Relaxed structures from a DFT study of one H2O molecule in amorphous TiSi2O6

They can include metastable forms, forms that only their symmetry keeps from distorting, and reference structures, such as a clean host or a free molecule. Many lattices were held, and may come from another functional. Learned potentials proposed many of the starting structures, and made any amorphous part.

A cell of the film with one added H2O (2 H, 73 O, 24 Si and 12 Ti atoms), relaxed in r2SCAN+rVV10:
111
Lattice="11.8276 0.0643 -0.23 0.0642 11.7037 0.0183 -0.2289 0.0183 12.0015" pbc="T T T"
O 10.383 4.498 0.104
Ti 2.104 4.89 0.13
Ti 5.318 7.579 0.232
Si 2.93 9.551 0.272
O 2.675 11.139 0.393
O 6.561 0.423 0.485
O 7.027 8.245 0.489
Ti 5.293 4.209 0.564
O 9.131 0.522 0.947
O 3.873 6.73 1.228
O 6.261 5.67 1.278
O 2.578 1.84 1.397
Si 2.107 0.307 1.639
Si 7.681 0.179 1.658
O 0.489 0.268 1.773
Ti 10.738 1.188 1.834
O 2.651 8.925 1.776
O 2.172 4.398 1.931
Ti 10.149 4.549 1.911
O 4.626 3.38 2.009
Ti 7.06 8.688 2.192
O 10.849 2.915 2.298
Si 3.057 3.072 2.317
O 7.724 10.381 2.271
O 8.39 4.63 2.38
Si 3.704 7.852 2.393
O 5.241 8.492 2.399
Si 7.184 5.661 2.665
O 11.058 5.854 2.697
O 7.354 1.197 2.878
O 7.726 7.172 2.957
O 2.907 11.468 2.986
O 10.128 0.522 3.431
H 1.513 4.964 3.38
O 2.87 2.755 3.877
O 6.278 5.178 3.923
O 3.387 7.404 3.905
O 5.206 0.185 4.019
Si 6.494 1.155 4.247
O 1.21 5.203 4.291
Si 3.776 11.319 4.333
O 0.66 1.409 4.54
Ti 11.277 6.238 4.53
O 10.924 8.04 4.545
O 6.136 2.666 4.665
Ti 11.202 0.304 4.844
O 0.386 10.394 4.767
O 3.735 9.806 4.869
Si 2.127 1.866 5.009
H 1.881 4.997 4.958
O 9.825 5.313 5.079
Si 6.244 4.184 5.204
Si 3.8 8.232 5.262
O 3.041 0.594 5.42
Si 11.366 9.349 5.381
O 7.342 0.533 5.485
O 5.328 7.925 5.724
O 10.168 10.367 5.896
O 4.904 4.425 6.104
O 7.553 4.461 6.135
O 1.967 2.808 6.279
O 0.392 6.15 6.421
Si 9.111 4.825 6.455
O 2.851 7.741 6.456
O 6.191 10.191 6.617
O 10.879 0.985 6.654
O 7.655 7.966 6.949
Si 6.173 8.621 6.921
O 0.375 8.822 6.912
Si 6.915 11.598 6.911
O 9.87 3.508 7.003
Ti 1.294 7.362 7.347
O 5.753 0.839 7.601
O 9.272 6.02 7.558
Ti 10.036 11.312 7.573
Si 4.54 4.458 7.691
O 8.235 11.353 7.807
Si 2.232 2.804 7.866
O 2.961 4.252 8.045
Ti 10.825 2.522 8.181
O 4.859 5.912 8.219
Si 8.372 7.193 8.2
O 3.305 1.666 8.337
O 5.532 8.366 8.41
O 5.36 3.278 8.461
Si 4.904 1.719 8.645
O 0.807 2.62 8.57
O 10.875 10.105 8.609
O 10.153 0.958 9.106
O 7.243 6.494 9.133
Si 5.684 6.914 9.138
O 9.083 8.297 9.122
O 1.21 7.256 9.181
O 10.442 3.527 9.65
Si 10.15 9.289 9.82
O 5.198 1.204 10.153
O 7.807 1.353 10.529
O 5.124 6.793 10.638
O 11.151 8.309 10.614
Si 0.849 7.723 10.684
Ti 9.421 0.635 10.808
O 9.546 10.493 10.76
O 1.745 8.986 11.132
Si 6.35 1.5 11.25
Si 10.942 3.439 11.182
O 0.716 3.68 11.507
O 3.561 4.461 11.58
O 10.605 1.888 11.695
O 1.126 6.482 11.698
O 6.155 3.02 11.799
O 4.217 9.146 11.861

A cell of the film with one added H2O (2 H, 73 O, 24 Si and 12 Ti atoms), relaxed in r2SCAN+rVV10:
111
Lattice="11.8276 0.0643 -0.23 0.0642 11.7037 0.0183 -0.2289 0.0183 12.0015" pbc="T T T"
Ti 5.107 7.782 0.043
Si 2.774 9.744 0.022
O 10.407 4.46 0.13
O 2.536 11.338 0.208
O 6.577 0.19 0.486
O 6.832 8.203 0.464
Ti 5.233 4.006 0.621
O 9.168 0.345 0.874
O 3.889 6.958 1.2
O 6.212 5.367 1.393
Si 1.988 0.388 1.548
O 2.233 1.982 1.473
O 2.47 9.088 1.505
Si 7.799 11.732 1.643
O 0.399 0.143 1.742
O 2.096 4.601 1.734
Ti 10.682 1.087 1.812
Ti 10.19 4.48 1.941
O 4.414 3.287 2.048
Ti 6.872 8.685 2.175
O 10.775 2.819 2.297
Si 2.801 3.255 2.304
Si 3.554 8.147 2.268
O 7.776 10.256 2.295
O 5.054 8.855 2.371
O 8.476 4.72 2.497
Si 7.123 5.578 2.743
O 7.54 1.129 2.806
O 11.207 5.667 2.827
O 2.893 11.521 2.818
O 7.459 7.162 2.958
O 10.175 0.434 3.429
O 5.255 0.335 3.642
O 3.096 7.788 3.772
O 2.542 3.144 3.887
Si 6.593 1.104 4.12
O 6.324 5.117 4.087
Si 3.853 11.547 4.101
O 10.645 8.232 4.293
Ti 10.968 6.429 4.468
O 0.69 1.426 4.623
O 6.326 2.599 4.613
O 3.949 10.096 4.761
Ti 11.24 0.302 4.868
O 0.404 10.361 4.936
Si 2.114 2.064 5.006
Si 3.611 8.573 5.115
O 3.221 0.897 5.167
O 9.555 5.581 5.21
Si 6.32 4.048 5.301
Si 11.172 9.345 5.339
O 7.233 0.319 5.382
O 4.987 7.821 5.622
O 10.054 10.448 5.838
O 0.479 6.128 5.852
H 2.597 5.146 6.032
O 4.964 4.149 6.215
H 3.791 6.167 6.162
O 7.575 4.275 6.305
O 2.531 8.508 6.293
O 2.035 2.839 6.399
O 2.903 5.945 6.493
O 6.325 9.866 6.485
O 10.839 1.039 6.62
Si 9.081 4.838 6.567
Si 5.997 8.34 6.794
O -0.073 8.481 6.844
Si 6.863 11.343 6.805
O 10.065 3.609 6.933
O 7.396 7.524 6.883
Ti 1.327 7.352 7.022
O 5.565 0.387 7.505
Ti 9.971 11.382 7.517
Si 4.725 4.104 7.841
O 9.158 5.901 7.805
O 8.166 11.324 7.754
Si 2.295 2.629 7.985
Ti 10.855 2.539 8.166
Si 8.276 7.179 8.231
O 5.257 8.094 8.23
O 3.177 3.953 8.338
O 3.265 1.367 8.352
O 5.496 2.812 8.445
O 5.308 5.469 8.384
O 10.955 10.223 8.471
Si 4.874 1.312 8.62
O 0.839 2.505 8.644
O 9.066 8.475 8.753
O 1.358 7.312 8.858
O 10.076 0.999 9.05
Si 5.642 6.814 9.167
O 7.238 6.811 9.427
O 10.412 3.537 9.622
Si 10.194 9.301 9.579
O 5.196 0.804 10.127
O 11.16 8.185 10.225
Si 0.918 7.769 10.357
O 7.77 1.213 10.538
O 4.835 6.835 10.545
O 9.617 10.434 10.623
Ti 9.422 0.574 10.758
O 1.633 9.146 10.852
Si 6.292 1.251 11.235
Si 10.932 3.419 11.151
O 0.699 3.695 11.392
O 1.287 6.565 11.377
O 10.583 1.864 11.647
O 3.599 4.455 11.569
O 4.083 9.371 11.652
O 5.987 2.74 11.798
Ti 1.878 4.948 11.945

A cell of the film (72 O, 24 Si and 12 Ti atoms), relaxed in r2SCAN+rVV10:
108
Lattice="11.8276 0.0643 -0.23 0.0642 11.7037 0.0183 -0.2289 0.0183 12.0015" pbc="T T T"
Ti 5.126 7.813 -0.071
Ti 2.177 4.88 0.003
Si 2.795 9.713 0.134
O 10.567 4.493 0.208
O 2.484 11.284 0.315
O 6.602 0.183 0.392
O 6.833 8.19 0.408
Ti 5.303 3.992 0.638
O 9.155 0.425 0.921
O 4.034 6.961 1.162
O 6.313 5.338 1.361
O 2.262 1.921 1.519
O 2.54 9.011 1.605
Si 7.764 11.741 1.613
Si 1.985 0.338 1.665
O 2.18 4.53 1.787
O 0.388 0.121 1.873
Ti 10.687 1.109 1.886
O 4.485 3.219 2.04
Ti 10.316 4.514 2.011
Ti 6.909 8.676 2.13
O 7.802 10.25 2.226
Si 2.882 3.172 2.342
Si 3.683 8.083 2.299
O 10.819 2.839 2.365
O 8.591 4.758 2.496
O 5.123 8.884 2.454
Si 7.212 5.584 2.707
O 7.352 1.089 2.775
O 7.545 7.17 2.901
O 2.938 11.474 2.906
O 11.346 5.644 2.991
O 10.061 0.495 3.486
O 3.285 7.574 3.775
O 2.652 2.999 3.918
O 5.24 0.128 3.983
O 6.39 5.119 4.023
Si 6.536 1.084 4.172
Si 3.774 11.383 4.282
O 0.627 1.411 4.53
O 10.728 8.131 4.497
O 6.196 2.599 4.557
Ti 11.05 6.333 4.635
O 0.359 10.406 4.782
Ti 11.184 0.324 4.874
O 3.659 9.912 4.923
Si 2.061 1.974 5.009
Si 3.773 8.314 5.15
Si 6.26 4.056 5.231
O 3.08 0.75 5.299
O 9.603 5.476 5.271
O 7.411 0.51 5.414
Si 11.291 9.375 5.354
O 5.323 7.962 5.502
O 10.145 10.41 5.922
O 4.878 4.207 6.077
O 0.513 6.086 6.133
O 7.498 4.268 6.275
O 1.841 2.75 6.373
O 2.884 7.778 6.381
O 6.341 10.134 6.477
Si 9.005 4.784 6.613
O 10.901 1.011 6.683
Si 6.158 8.575 6.749
O 0.313 8.719 6.829
Si 6.964 11.569 6.83
O 7.577 7.809 6.921
O 9.933 3.536 7.048
Ti 1.337 7.321 7.194
O 5.72 0.749 7.476
Ti 10.052 11.348 7.601
Si 4.58 4.332 7.67
O 9.076 5.895 7.811
O 8.247 11.411 7.798
Si 2.235 2.747 7.925
O 3.012 4.175 8.092
O 5.009 5.803 8.063
Ti 10.861 2.531 8.243
O 5.354 8.369 8.158
O 3.31 1.582 8.33
Si 8.252 7.198 8.284
O 5.39 3.16 8.466
Si 4.92 1.599 8.589
O 10.922 10.102 8.571
O 0.836 2.6 8.697
Si 5.512 6.986 8.998
O 1.28 7.258 9.022
O 9.052 8.363 9.039
O 10.209 0.945 9.138
O 7.081 6.746 9.313
O 10.423 3.51 9.717
Si 10.188 9.262 9.758
O 5.26 1.013 10.062
O 4.682 6.996 10.365
O 7.855 1.25 10.518
Si 0.905 7.726 10.533
O 11.166 8.19 10.46
Ti 9.483 0.59 10.836
O 9.636 10.448 10.752
O 1.682 9.084 10.963
Si 6.371 1.312 11.199
Si 11.017 3.408 11.22
O 0.79 3.644 11.412
O 1.289 6.52 11.541
O 3.676 4.468 11.576
O 10.647 1.867 11.744
O 4.117 9.441 11.735
O 6.122 2.779 11.831

A cell of the film with one added H2O (2 H, 73 O, 24 Si and 12 Ti atoms), relaxed in r2SCAN+rVV10:
111
Lattice="11.4199 -0.3749 0.1033 -0.3568 11.3142 0.1828 0.1033 0.1897 11.7594" pbc="T T T"
O 1.398 9.584 0.251
O 0.333 4.152 0.439
O 3.026 7.471 0.456
O 7.373 3.608 0.642
O 10.218 7.259 0.736
Si 2.787 9.017 0.842
O 9.388 9.711 0.761
O 6.207 10.933 0.841
O 4.294 0.812 0.851
O 9.086 1.157 0.995
Si 3.541 2.204 1.041
O 4.512 3.336 1.72
O 5.156 5.998 1.712
O 7.808 6.8 1.795
Si 0.626 4.72 1.922
O 2.267 1.915 2.006
O 2.187 5.209 2.024
Ti 9.171 10.919 2.038
Ti 7.202 2.943 2.289
Ti 9.632 6.704 2.384
O 2.776 9.198 2.443
O 10.9 5.372 2.481
Si 6.256 11.101 2.471
O 6.472 1.345 2.685
Ti 3.813 4.737 2.741
O 10.953 -0.121 2.946
O 0.523 3.502 3.05
O 7.697 10.541 2.98
Ti 6.694 6.276 3.066
O 5.073 10.266 3.122
O 8.799 2.948 3.194
Si 1.839 2.588 3.421
O 6.717 4.299 3.463
O 10.193 7.998 3.534
Si 3.614 9.855 3.663
O 3.043 3.528 3.931
O 8.526 5.929 3.985
O 6.36 7.735 4.103
O 4.596 5.643 4.17
O 2.79 11.087 4.272
H 11.032 3.738 4.359
Ti 0.119 0.214 4.507
Ti 8.457 4.181 4.468
O 1.44 1.541 4.601
O 3.962 8.737 4.795
O 10.467 4.208 5.031
Si 10.644 8.075 5.088
H 10.87 5.091 5.17
O 0.067 9.824 5.183
Si 5.422 8.224 5.337
O 0.241 7.215 5.377
O 10.268 0.396 5.739
Si 4.187 5.73 5.746
Ti 3.207 0.649 5.765
O 2.591 6.021 5.802
O 4.919 0.203 6.074
O 8.038 3.622 6.144
O 9.345 8.083 6.079
O 6.142 9.391 6.215
O 5.065 6.971 6.313
Si 1.421 6.884 6.483
O 3.075 2.284 6.603
O 4.599 4.429 6.583
O 2.051 10.834 7.094
O 2.018 8.209 7.157
Si 5.349 10.434 7.19
Si 10.043 0.39 7.35
Si 4.093 3.174 7.466
Si 8.673 3.264 7.584
O 0.715 5.933 7.575
O 9.066 1.669 7.661
Ti 8.998 8.364 7.838
O 5.34 2.236 7.9
Si 2.57 9.522 7.912
O 9.843 4.327 7.953
O 4.191 9.59 7.987
O 9.224 10.211 8
O 11.446 0.775 8.098
O 6.385 11.217 8.164
Si 10.763 5.543 8.526
O 10.089 7.02 8.465
O 7.408 7.744 8.49
O 7.541 3.336 8.729
O 3.44 3.744 8.848
Ti 6.478 1.408 8.997
O 1.974 9.502 9.409
Si 0.221 1.441 9.574
O 0.565 2.991 9.916
O 11.162 5.182 10.059
Si 7.33 7.298 10.075
O 1.319 0.43 10.178
O 5.326 0.606 10.155
Si 4.01 3.904 10.346
O 7.627 5.699 10.262
O 10.202 0.748 10.389
O 5.598 3.52 10.418
O 10.93 9.118 10.465
Si 0.993 10.125 10.519
O 7.685 1.713 10.554
Ti 7.354 3.932 10.569
O 8.502 8.229 10.703
Si 11.21 3.784 10.846
O 5.911 7.584 10.807
O 3.931 5.433 10.858
O 9.643 3.262 10.954
Si 9.155 1.688 11.175
O 3.173 2.95 11.353
Si 9.81 8.64 11.545
Si 5.249 0.023 11.645
Ti 4.637 6.764 11.827
O 4.121 9.932 11.847

A cell of the film with one added H2O (2 H, 73 O, 24 Si and 12 Ti atoms), relaxed in r2SCAN+rVV10:
111
Lattice="11.4199 -0.3749 0.1033 -0.3568 11.3142 0.1828 0.1033 0.1897 11.7594" pbc="T T T"
O 2.967 7.427 0.335
O 1.434 9.617 0.285
O 7.213 3.581 0.528
O 0.288 4.085 0.583
O 4.228 0.764 0.713
Si 2.802 8.96 0.813
O 9.421 9.709 0.822
O 6.204 10.978 0.756
Si 3.532 2.18 0.945
O 10.235 7.237 0.875
O 9.054 1.167 0.95
O 4.587 3.259 1.607
O 5.09 6.019 1.646
O 7.789 6.853 1.78
O 2.283 1.924 1.939
Ti 9.148 10.97 2.031
Ti 6.652 2.987 2.097
Si 0.616 4.653 2.068
O 2.203 5.139 2.086
O 2.807 9.058 2.423
Si 6.213 11.074 2.393
Ti 9.584 6.584 2.48
O 10.886 5.308 2.607
O 6.252 1.282 2.659
Ti 3.857 4.729 2.769
O 10.902 -0.047 2.956
Ti 6.638 6.325 2.991
O 5.098 10.106 2.979
O 7.657 10.608 2.958
O 8.297 2.956 3.095
O 0.571 3.438 3.16
O 6.217 4.346 3.327
Si 1.896 2.541 3.401
Si 3.653 9.771 3.605
O 10.074 7.831 3.687
O 3.179 3.41 3.878
O 8.274 5.662 3.887
O 4.349 5.829 4.147
O 6.375 7.732 4.119
O 2.896 11.064 4.166
Ti 0.1 0.23 4.504
Ti 7.842 3.946 4.453
O 1.532 1.441 4.553
H 6.264 1.701 4.578
O 3.991 8.743 4.816
O 0.034 9.83 5.105
O 6.592 2.388 5.188
Si 10.632 8.048 5.188
Si 5.446 8.217 5.354
O 0.26 7.28 5.558
Ti 3.226 0.608 5.666
O 10.326 0.412 5.811
Si 4.123 5.783 5.757
O 4.967 0.192 5.997
O 2.546 5.985 5.964
H 6.222 2.239 6.086
O 8.661 3.759 6.084
O 9.361 8.138 6.212
O 6.167 9.38 6.238
O 5.068 6.97 6.333
O 3.127 2.252 6.496
O 4.629 4.429 6.461
Si 1.43 6.923 6.627
O 2.085 10.837 7.036
O 2.131 8.238 7.221
Si 5.385 10.463 7.169
Si 4.118 3.173 7.347
Si 10.141 0.422 7.424
Si 8.9 3.317 7.606
O 9.175 1.703 7.737
O 5.43 2.276 7.701
O 0.811 6.055 7.827
O 6.791 -0.015 7.91
Si 2.613 9.584 7.941
O 0.135 1.201 8.046
Ti 9.052 8.415 7.964
O 4.233 9.692 8.037
O 9.318 10.259 8.109
O 10.032 4.307 8.197
O 7.609 3.427 8.588
O 10.09 7.039 8.606
O 7.425 7.845 8.565
O 3.459 3.696 8.738
Si 10.843 5.608 8.728
Ti 6.484 1.458 8.953
O 1.975 9.615 9.42
Si 0.257 1.503 9.632
O 0.571 3.051 10.005
O 5.341 0.566 10.058
Si 7.341 7.346 10.127
O 5.627 3.394 10.213
Si 4.056 3.868 10.228
O 7.575 5.725 10.246
O 1.307 0.473 10.283
O 11.206 5.27 10.279
O 10.211 0.794 10.376
O 7.712 1.75 10.447
Ti 7.37 3.948 10.443
O 10.958 9.087 10.556
Si 0.993 10.165 10.571
O 4.062 5.401 10.721
O 5.92 7.647 10.843
O 8.542 8.195 10.802
O 9.618 3.312 10.979
Si 11.205 3.819 10.969
Si 9.152 1.724 11.147
O 3.193 2.974 11.267
Si 9.848 8.604 11.655
Si 4.879 11.295 11.736
Ti 4.615 6.759 11.754
O 4.155 9.865 11.82

A cell of the film with one added H2O (2 H, 73 O, 24 Si and 12 Ti atoms), relaxed in r2SCAN+rVV10:
111
Lattice="11.4199 -0.3749 0.1033 -0.3568 11.3142 0.1828 0.1033 0.1897 11.7594" pbc="T T T"
O 1.367 9.24 0.277
O 7.239 3.625 0.526
O 3.161 7.358 0.496
O 0.177 4.303 0.609
O 6.15 10.915 0.665
O 4.248 0.777 0.77
O 10.215 7.099 0.804
Si 2.834 8.896 0.826
O 9.548 9.593 0.826
Si 3.437 2.147 0.941
O 8.713 1.433 1.08
Ti 9.587 -0.233 1.556
O 4.358 3.316 1.599
O 5.18 5.87 1.716
O 7.79 6.675 1.85
O 2.139 1.847 1.861
Ti 7.381 2.796 2.11
Si 0.548 4.708 2.135
O 2.117 5.199 2.178
Si 6.266 11.073 2.284
O 2.867 9.141 2.409
Ti 9.606 6.653 2.497
O 6.474 1.302 2.572
O 7.755 10.531 2.67
O 10.749 0.108 2.82
Ti 3.738 4.602 2.775
O 10.873 5.378 2.777
O 5.198 10.156 3.018
O 8.923 3.027 3.13
O 0.462 3.4 3.103
Ti 6.619 6.167 3.058
Si 1.741 2.427 3.336
O 6.693 4.102 3.38
O 10.083 7.987 3.62
Si 3.718 9.841 3.589
O 3.004 3.311 3.862
O 8.461 5.811 4.078
O 6.36 7.669 4.088
O 2.966 11.144 4.109
O 4.615 5.538 4.162
H 8.221 10.441 4.157
O 1.355 1.292 4.426
Ti 8.27 4.073 4.408
Ti 11.139 -0.06 4.641
O 4 8.757 4.773
O 8.746 10.649 4.976
Si 10.625 8.144 5.136
O -0.096 9.99 5.136
Si 5.441 8.201 5.316
O 0.343 7.435 5.418
Ti 3.132 0.587 5.629
Si 4.174 5.721 5.72
O 2.597 6.071 5.744
H 8.336 10.213 5.738
O 4.868 0.187 6.012
O 8.438 3.375 6.091
O 10.706 0.784 6.17
O 9.37 8.082 6.194
O 6.153 9.393 6.185
O 5.074 6.949 6.289
O 2.998 2.223 6.488
Si 1.452 6.922 6.487
O 4.532 4.405 6.555
O 2.031 10.737 6.962
Si 5.326 10.462 7.132
O 2.1 8.134 7.322
Si 3.988 3.121 7.371
O 0.724 5.913 7.513
Si 8.794 3.201 7.648
Si 10.214 0.43 7.652
O 5.26 2.21 7.797
O 6.751 -0.04 7.873
Si 2.582 9.547 7.923
O 9.178 1.645 8.025
Ti 9.09 8.357 7.958
O 4.206 9.636 7.997
O 9.291 10.224 8.009
O 9.907 4.292 8.069
O 0.064 0.983 8.538
O 7.447 7.827 8.542
O 7.482 3.39 8.575
Si 10.848 5.517 8.562
O 10.134 6.976 8.555
O 3.318 3.676 8.753
Ti 6.425 1.446 8.895
O 1.96 9.701 9.406
O 5.281 0.603 10.041
Si 0.24 1.389 10.074
O 11.327 5.171 10.077
Si 7.326 7.318 10.102
O 5.523 3.456 10.243
Si 3.929 3.845 10.235
O 7.554 5.704 10.189
O 0.573 2.954 10.253
O 7.673 1.798 10.443
Ti 7.247 3.946 10.435
O 10.94 9.003 10.481
Si 0.984 10.038 10.631
O 1.28 0.341 10.701
O 3.915 5.365 10.776
O 5.912 7.583 10.846
O 8.521 8.166 10.793
O 9.611 3.388 10.941
O 10.214 0.793 10.975
Si 11.207 3.858 10.983
O 3.119 2.864 11.228
Si 9.033 1.885 11.255
Si 9.865 8.506 11.616
O 4.021 9.918 11.721
Si 4.806 11.317 11.701
Ti 4.701 6.614 11.816

A cell of the film with one added H2O (2 H, 73 O, 24 Si and 12 Ti atoms), relaxed in r2SCAN+rVV10:
111
Lattice="11.4199 -0.3749 0.1033 -0.3568 11.3142 0.1828 0.1033 0.1897 11.7594" pbc="T T T"
O 1.333 9.527 0.238
O 0.411 4.298 0.45
O 3.075 7.515 0.419
O 7.394 3.702 0.542
O 4.36 0.866 0.797
O 10.151 7.327 0.79
Si 2.778 9.059 0.762
O 9.295 9.782 0.807
O 6.173 10.847 0.887
O 8.9 1.358 1.032
Si 3.505 2.203 0.974
O 4.386 3.415 1.611
O 5.137 6.027 1.702
Ti 9.425 -0.271 1.832
O 7.781 6.8 1.839
O 2.262 1.852 1.962
Si 0.612 4.754 1.991
Ti 7.459 2.866 2.104
O 2.15 5.312 2.143
O 2.805 9.292 2.347
Ti 9.635 6.72 2.434
O 10.852 5.38 2.536
Si 6.204 11.132 2.5
O 6.502 1.411 2.592
Ti 3.769 4.727 2.745
O 10.821 0.001 2.922
O 0.515 3.47 3
Ti 6.612 6.254 3.01
O 7.659 10.606 3.028
O 8.973 3.073 3.142
O 5.049 10.345 3.25
O 6.757 4.208 3.31
Si 1.805 2.558 3.365
O 10.234 7.983 3.59
Si 3.563 9.846 3.65
O 3.036 3.466 3.885
O 8.507 5.918 4.041
O 6.335 7.727 4.116
O 4.666 5.555 4.186
O 2.73 11.03 4.316
Ti 8.313 4.184 4.375
Ti 11.392 -0.069 4.609
O 1.396 1.513 4.558
O 3.842 8.599 4.667
O 0.861 7.422 5.015
Si 10.986 8.022 5.033
O 0.039 9.95 5.118
H 8.26 8.556 5.161
Si 5.279 8.149 5.279
O 10.234 0.518 5.848
Ti 3.062 0.623 5.779
Si 4.271 5.598 5.77
O 8.296 9.195 5.895
O 2.686 5.799 5.959
H 7.371 9.543 5.97
O 4.789 0.247 6.107
O 8.375 3.52 6.069
O 5.851 9.409 6.152
O 5.058 6.916 6.308
O 10.03 7.595 6.255
Si 1.566 6.876 6.38
O 3.032 2.278 6.609
O 4.776 4.291 6.551
O 1.96 10.774 7.118
O 2.213 8.114 7.19
Si 5.211 10.482 7.212
O 0.523 6.104 7.326
Si 10.055 0.404 7.458
Si 4.107 3.118 7.452
Si 8.74 3.257 7.612
Ti 9.112 8.366 7.689
O 8.99 1.621 7.847
O 5.301 2.141 7.95
Si 2.521 9.489 7.957
O 6.413 11.19 8.033
O 9.886 4.298 8.068
O 4.127 9.691 8.128
O 9.375 10.185 8.081
O 11.427 0.879 8.199
O 7.479 7.869 8.432
Si 10.759 5.619 8.513
O 7.462 3.416 8.588
O 9.971 7.022 8.695
O 3.442 3.789 8.781
Ti 6.606 1.394 8.894
O 1.816 9.424 9.4
Si 0.258 1.493 9.676
O -0.03 5.596 9.863
O 0.669 3.022 10
Si 7.322 7.361 9.986
O 5.538 0.605 10.133
O 7.642 5.759 10.14
O 1.323 0.41 10.205
Si 3.947 3.935 10.303
O 5.559 3.667 10.386
O 7.76 1.885 10.477
Ti 7.307 4.016 10.45
O 10.805 9.183 10.517
Si 0.898 10.104 10.53
O 10.263 0.849 10.572
O 5.839 7.522 10.667
Si 11.333 3.884 10.846
O 8.347 8.282 10.836
O 3.767 5.436 10.868
O 9.754 3.4 10.97
Si 9.186 1.872 11.197
O 3.159 2.885 11.253
Si 5.282 0.038 11.603
Si 9.696 8.69 11.595
O 4.039 10.02 11.701
Ti 4.617 6.738 11.768

A cell of the film with one added H2O (2 H, 73 O, 24 Si and 12 Ti atoms), relaxed in r2SCAN+rVV10:
111
Lattice="11.795 0.0352 -0.0403 0.0325 11.7829 0.3446 -0.0397 0.3433 11.582" pbc="T T T"
O 5.958 0.835 0.192
Si 5.552 5.568 0.387
Si 4.395 0.502 0.521
O 3.596 1.885 0.476
Si 7.407 0.39 0.79
O 10.966 1.643 0.809
Si 0.155 0.307 0.919
Si 9.557 2.404 0.856
O 1.671 4.186 1.029
O 0.428 7.796 1.007
O 4.555 4.526 1.092
O 3.005 7.276 1.118
O 8.308 1.575 1.492
Ti 3.258 3.332 1.5
O 9.629 3.881 1.482
O 6.094 6.586 1.549
O 1.435 0.587 1.884
O 11.081 10.949 1.903
O 10.792 6.106 2.315
O 7.078 11.11 2.31
Si 11.764 7.373 2.448
O 4.473 11.636 2.395
Si 9.683 4.993 2.664
O 2.697 9.583 2.711
O 8.262 5.731 2.776
Ti 2.872 7.834 2.849
Si 6.748 6.229 2.987
O 10.944 8.629 3.098
O 3.371 2.744 3.154
Si 5.792 11.275 3.315
O 1.296 7.087 3.379
Si 11.125 10.239 3.359
Ti 2.245 11.233 3.44
O 5.85 5.119 3.732
O 6.005 0.71 3.998
O 10.066 4.241 4.036
O 4.241 7.565 4.005
O 6.822 7.565 3.956
H 9.867 8.127 4.133
O 5.561 9.892 4.082
O 0.693 10.588 4.172
O 9.865 10.637 4.265
O 3.115 0.261 4.379
O 7.132 3.04 4.573
Si 5.518 8.359 4.57
H 8.396 7.817 4.696
O 8.492 0.804 4.901
Ti 3.339 2.044 4.907
O 9.349 7.829 4.918
Si 7.041 1.481 5.004
Si 5.973 4.116 4.998
O 1.653 2.553 5.277
O 4.634 3.326 5.39
Si 10.374 4.749 5.539
O 11.331 6.089 5.556
Si 9.345 11.262 5.653
O 5.533 8.315 6.178
O 6.417 4.981 6.303
O 9.068 5.421 6.254
O 11.025 3.564 6.401
O 8.372 10.179 6.369
O 6.489 1.409 6.507
Ti 10.285 7.133 6.64
O 10.569 11.679 6.615
O 3.699 1.287 6.772
Ti 0.867 2.866 6.846
O 4.293 10.432 7.144
O 11.009 8.7 7.239
O 8.379 7.651 7.307
Ti 7.53 5.818 7.432
Si 5.192 9.155 7.535
Si 11.043 0.322 7.748
O 0.467 1.328 7.711
O 2.006 3.938 7.742
Si 8.13 9.245 7.68
Ti 5.516 1.912 7.976
Si 3.797 11.717 8.002
O 10.708 6.236 8.233
O 6.63 9.534 8.182
O 9.795 1.004 8.545
O 3.723 5.804 8.493
O 4.494 3.297 8.61
O 6.29 6.536 8.57
O 4.373 8.292 8.627
O 4.97 0.361 8.697
Si 3.23 4.284 8.739
O 8.154 4.67 8.716
Si 10.797 9.325 8.745
O 9.185 9.644 8.843
O 11.557 10.757 8.882
O 2.499 11.368 8.893
O 7.056 2.068 9.059
Si 4.805 6.812 9.13
Ti 8.549 1.503 9.72
Ti 11.047 6.443 9.932
O 11.268 8.298 9.881
O 2.611 4.234 10.247
O 11.725 4.737 10.44
Ti 8.322 4.828 10.469
Ti 2.107 11.053 10.624
O 9.398 6.214 10.724
O 1.434 6.595 10.781
O 4.822 6.722 10.75
O 2.008 9.262 10.829
O 9.061 3.028 10.853
Si 1.41 4.934 11.065
O 6.793 5.088 11.364
O 0.711 11.987 11.394
O 8.297 12.093 11.423
O 3.599 11.561 11.52
Si 1.731 7.936 11.687
